La3ONSe2 (C2/m) was studied in r2SCANh, where its calculated band gap equals 2.75 eV. Within r2SCAN, Li8Sr2Ga9 (No. 166) is found to have a calculated band gap of 0.00 eV.